First-principles data

Al<sub>4</sub>N<sub>2</sub>PAs [No. 156] by r2SCAN → lattice constant a 3.526 Å, lattice constant c 11.51 Å